DFT results

CH3C(CH2)N dissociation into CH3C(CH)N and H on NiSi(010) / non-spin-polarized r2SCAN+rVV10//rev-vdW-DF2 (remark: the same calculation in rev-vdW-DF2 missed its lab check; these minima needn't be the lowest) / forward barrier height from the neighbouring reactant-side minimum to the transition state 0.806 eV / reverse activation barrier from the local minimum immediately after the transition state 0.450 eV